{"compound": "Nb3HfO8", "space_group": "Cmmm, #65", "method": "DFT (PBEsol)", "formation energy [eV/atom]": -2.84}
{"compound": "ordered Ge0.9Si0.1", "space_group": "I-4m2, #119", "system": "+2.25% shear strain between [100] and [001]", "method": "DFT (PBEsol)", "lowest optical phonon at the zone centre (negative if imaginary) [cm⁻¹]": 60.90}
{"compound": "Al8Cu3Ni2Co3", "space_group": "Pmm2, #25", "method": "DFT (LDA)", "computed band gap [eV]": 0.00}
{"compound": "NiCoFe2", "space_group": "I4/mmm, #139", "method": "EAM (force field)", "bulk modulus [GPa]": 140}
{"compound": "α-Ga4GeO8", "method": "DFT (PBEsol)", "mean electron effective mass [m_e]": 0.26}
{"compound": "SnNiCu2", "space_group": "Cmcm, #63", "method": "DFT (PBE)", "longest distance from Ni to its first shell of neighbours [Å]": 2.873}
{"compound": "PbBaOS", "space_group": "R3m, #160", "system": "+1% uniaxial strain along [0001]", "method": "RPBE", "remark": "doubtful", "hole mass (harmonic mean over directions) [m_e]": 1.169}
{"compound": "WTa2Hf3N6", "space_group": "P-6, #174", "system": "+2.4% uniaxial strain along [1-100]", "method": "DFT (PBE)", "computed band gap [eV]": 0.00}
{"compound": "PdCo3Si4", "space_group": "R3, #146", "system": "on the lattice of Co3NiSi4", "method": "DFT (PBEsol)", "density of states within about 0.2 eV of the Fermi level [states/eV per atom]": 0.394}
{"compound": "ordered W0.25Mo0.75N", "space_group": "P-3m1, #164", "system": "+3% biaxial strain in the (0001) plane", "method": "PW91", "density of states within about 0.2 eV of the Fermi level [states/eV per atom]": 0.422}
{"compound": "NiPtSi2", "space_group": "Pmc21, #26", "system": "-1.5% biaxial strain in the (001) plane", "method": "DFT (PBE)", "density of states at the Fermi level [states/eV per atom]": 0.235, "energy relative to the unstrained cell [meV/atom]": 5.795, "mean in-plane stress, positive in tension [GPa]": -4.439}
{"compound": "NiPd3Co3Fe7", "space_group": "P4mm, #99", "system": "+3.6% biaxial strain in the (001) plane", "method": "DFT (PBE)", "volume [Å³/atom]": 12.7}